DFT results

With HSE06 hybrid DFT, we obtain for arsenic at the selenium position (site 4 of 4) in Mg$_3$Pb$_4$S$_3$Se$_4$ in #8 (substitution level 1/12) (remark: doubtful) a total spin moment per cell of 0.500 μ_B and a largest on-site spin moment of 0.151 μ_B. Calculations on hydrogen at the oxygen position (site 1 of 2) in 6H-barium titanium oxide (substitution level 1/18) with optPBE-vdW (remark: doubtful) yield a total spin moment per cell of 0.366 μ_B and a largest on-site spin moment of 0.093 μ_B. With SCAN, we obtain for tungsten at the aluminum position in yttrium monoaluminate perovskite (substitution level 1/8) a total spin moment per cell of 3 μ_B. Calculations on fluorine at the oxygen position (site 1 of 2) in CaNi$_4$O$_8$ in #166 (substitution level 1/16) with r2SCAN+rVV10 yield a total spin moment per cell of 5 μ_B and a largest on-site spin moment of 1.673 μ_B. Calculations on bismuth at the silicon position in ordered Ge$_{1.5}$Si$_{1.5}$N$_4$ in #174 (substitution level 1/6) with GGA-PBEsol (remark: doubtful: the k-mesh, or the interpolation on it, may be too coarse) yield a total spin moment per cell of 0.499 μ_B and a largest on-site spin moment of 0.090 μ_B. Calculations on beryllium at the boron position in AgBGeO$_4$ in #82 (substitution level 1/4) with DFT-LDA yield a total spin moment per cell of 0.999 μ_B and a largest on-site spin moment of 0.133 μ_B. With GGA-PBEsol, we obtain for manganese at the silicon position in sinoite (disilicon dinitride oxide) (substitution level 1/16) a total spin moment per cell of 3 μ_B and a largest on-site spin moment of 2.296 μ_B. Calculations on chlorine at the oxygen position (4-fold site) in BaCaRu$_2$O$_8$ in #2 (substitution level 1/24) with mTASK yield a total spin moment per cell of 11 μ_B and a largest on-site spin moment of 1.182 μ_B. With DSH, we obtain for In substituting for W in WMo3Se7Te in P3m1 (1 in 4) (remark: doubtful: the moment doesn't fit the electron count, so bands are partly filled on this k-mesh) a total spin moment per cell of 1.5 μ_B and a largest on-site spin moment of 0.201 μ_B. Calculations on ruthenium at the yttrium position in hexagonal delafossite YCuO$_2$ (substitution level 1/8) with TPSSh yield a total spin moment per cell of 1 μ_B and a largest on-site spin moment of 0.796 μ_B. Calculations on Sb substituting for W in NiWO4 in P2/c (25% Sb) with r2SCAN meta-GGA (remark: not the ground state) yield a total spin moment per cell of 7 μ_B and a largest on-site spin moment of 1.656 μ_B. Calculations on a neutral missing oxygen atom (6-fold site) in Li$_2$MgTiO$_4$ in #119 (periodic cell with 40 atoms) with GGA-PBEsol (remark: doubtful: the moment doesn't fit the electron count, so bands are partly filled on this k-mesh) yield a total spin moment per cell of 1.111 μ_B and a largest on-site spin moment of 0.096 μ_B. Calculations on a neutral Te-on-Ga antisite (site 6 of 8) in Ga8TeSe5S2 in P1 (32-atom cell) with DFT-LDA (remark: doubtful: the moment doesn't fit the electron count, so bands are partly filled on this k-mesh) yield a total spin moment per cell of 0.558 μ_B and a largest on-site spin moment of 0.142 μ_B. Calculations on iodine at the polonium position in FrYPo$_2$ in #194 (with 6.25% iodine) with HSE06 hybrid DFT (remark: doubtful) yield a total spin moment per cell of 0.500 μ_B and a largest on-site spin moment of 0.048 μ_B. Calculations on a neutral missing astatine atom in AlSeAt in #12 (periodic cell with 36 atoms) with DFT-LDA yield a total spin moment per cell of 1 μ_B and a largest on-site spin moment of 0.700 μ_B. Calculations on a neutral manganese antisite on the sulfur site in Zr$_6$MnS$_2$ in #157 (periodic cell with 27 atoms) with r2SCAN meta-GGA (remark: doubtful) yield a total spin moment per cell of 7.839 μ_B. With vdW-DF2, we obtain for Co substituting for Ag in AgNCO in R-3 (8.33% Co) a total spin moment per cell of 2 μ_B and a largest on-site spin moment of 1.875 μ_B. With r2SCAN meta-GGA, we obtain for oxygen at the hydrogen position in Cs$_2$LiMnH$_6$ in #164 (with 8.33% oxygen) a total spin moment per cell of 5 μ_B and a largest on-site spin moment of 2.786 μ_B. Calculations on Ta substituting for Zn in wurtzite ZnS in P63mc (1 in 18) with revM11 yield a total spin moment per cell of 3 μ_B and a largest on-site spin moment of 1.705 μ_B. With GGA-PBEsol, we obtain for a neutral missing phosphorus atom (site 5 of 5) in InGa$_6$P$_5$As$_2$ in #160 (periodic cell with 42 atoms) (remark: doubtful) a total spin moment per cell of 0.394 μ_B and a largest on-site spin moment of 0.037 μ_B. With r2SCAN meta-GGA, we obtain for Ba_{i}^× in Ba2LaRuO6 in P-1, triclinic (calculated in a cell of 30 atoms) (remark: not the ground state) a total spin moment per cell of 7 μ_B and a largest on-site spin moment of 1.504 μ_B. With GGA-PBEsol, we obtain for rhenium at the magnesium position in antifluorite dimagnesium germanide (substitution level 1/16) (remark: doubtful: the moment doesn't fit the electron count, so bands are partly filled on this k-mesh) a total spin moment per cell of 1.389 μ_B and a largest on-site spin moment of 0.766 μ_B. With vdW-DF-cx, we obtain for a neutral C vacancy (next to 2 Si and 2 Ti) in TiSiC2 in P-4m2 (32-atom cell) (remark: doubtful) a total spin moment per cell of 0.222 μ_B and a largest on-site spin moment of 0.050 μ_B. With r2SCAN meta-GGA, we obtain for a neutral Ta interstitial in TiTa3O6 in R-3 (40-atom cell) a total spin moment per cell of 1 μ_B and a largest on-site spin moment of 0.489 μ_B.